rev-vdW-DF2 predicts that a single tantalum atom substituted into the copper lattice 5.4 Å beneath the (100) face has a Δz of Ta from the topmost clean-surface atoms (positive outward) of -5.29 Å, a Ta displacement from the ideal lattice site of 0.07 Å, a distance from the tantalum atom to its nearest copper neighbor of 2.58 Å, an AIM atomic charge q_Ta of 1.01 e and a maximal displacement magnitude among host atoms of 0.17 Å.